Calculations on a (101) slab of orthorhombic BaGe (barium monogermanide) in No. 19 with r²SCAN yield a surface energy of 0.49 J m-2.

Calculations on the (1-10) surface of Y7TcSi8O28 in P1 with r²SCAN yield a surface energy of 1.12 J m-2.

With r²SCAN, we obtain for a (0001)-oriented hexagonal Al₃ScC₃ surface in No. 194 (remark: may be polar) a surface energy of 1.95 J m-2.

With r²SCAN, we obtain for a (103)-oriented tetragonal Co₂UB₂ surface in No. 139 a surface energy of 2.14 J m-2.

With r²SCAN, we obtain for a (11-20)-oriented hexagonal Ga₁₅Ho₈Sb surface in No. 187 a surface energy of 1.25 J m-2.

Calculations on the (10-1) surface of CsRbPdGe2 in P-1 with GGA-PBEsol yield a surface energy of 0.35 J m-2.

With r²SCAN, we obtain for the (110) surface of Al3F11 in C2/c a surface energy of 0.86 J m-2.

Calculations on the (0001) surface of rhombohedral BiAlO3 in R3c with r2SCAN+rVV10 yield a surface energy of 1.49 J m-2.

With r²SCAN, we obtain for a (211)-oriented tetragonal WTi₄Ge₃ surface in No. 140 a surface energy of 2.12 J m-2.

Calculations on the (100) surface of La2Th2Ge3 in I213 with r²SCAN yield a surface energy of 1.07 J m-2.

Calculations on a (100)-oriented tetragonal ZrPbBa₃O₇ surface in No. 107 with r²SCAN yield a surface energy of 0.93 J m-2.

With r²SCAN, we obtain for a (213)-oriented tetragonal MnAgS₂ surface in No. 122 a surface energy of 0.50 J m-2.

With r²SCAN, we obtain for a (0001)-oriented rhombohedral Nb₃TaCd₄O₁₄ surface in No. 166 a surface energy of 1.27 J m-2.

Calculations on a (11-22)-oriented hexagonal Mn₄TaHf surface in No. 187 with r²SCAN yield a surface energy of 2.32 J m-2.

Calculations on the (111) surface of NiCuZn2 in Fm-3m (no spin) with r²SCAN yield a surface energy of 1.63 J m-2.

With r²SCAN, we obtain for a (10-10)-oriented hexagonal TiHf₂MgN₄ surface in No. 187 a surface energy of 1.95 J m-2.